Calculated properties

compound, symmetry, functional, electronic band gap at the HSE06 level [eV]
Ba3Co3O8, "P-3m1, trigonal", HSE06, 2.27